According to DFT-PBEsol, an isolated sheet of GeSe (germanium(II) selenide) (in-plane ε$_{xx}$ = ε$_{yy}$ = +3%) has a strain energy of 13.31 meV per atom and an avg. in-plane σ$_{2D}$ (tension > 0) of 1.652 N/m.
According to PET-OMAD-S (machine-learned potential), a sheet of ZrSnSe4 (-0.5% uniaxial strain along a shortest lattice vector) has a strain energy of 0.184 meV per atom and a uniaxial stress as force per unit width (positive for tension) of -0.288 N/m.